Simulation summary

[RPBE//r²SCAN+rVV10] a-SiO2 with 4.1 OH/nm², etch step (*O)2SiF2 + HF(g) + H2O(g) → (*O)SiF3 + *OH + H2O(g) (HF breaking the Si-O back bond, with H2O as the proton's relay; once the site has reacted with 1 HF), starting geometry around one Si atom: Si-F bonds of 1.57 and 1.57 Å, Si-O bonds of 1.61 and 1.61 Å, in a cell of 1.45 nm² (remark: not checked against measurements; one patch of a glass that a learned potential made; one site of one small amorphous model; the surface is metastable, as it has a lower form): co-adsorption energy of both molecules before reaction (negative if bound) = -0.72 eV, reaction energy (from the separated reactants to the separated products) = -0.68 eV, reaction energy (from the separated reactants to the adsorbed products, before desorption) = -0.90 eV, desorption energy of the gaseous product = 0.22 eV